Simulation summary

In at the Σ27(115)[1-10] STGB in fcc Cu (Cu substitutional site, 0.3 Å off the boundary plane, 1 solute/1.00 nm²) was studied in r2SCAN (remark: this method missed its lab check), where its ΔE_seg (bulk Cu substitutional reference, negative = exothermic segregation) equals -0.10 eV.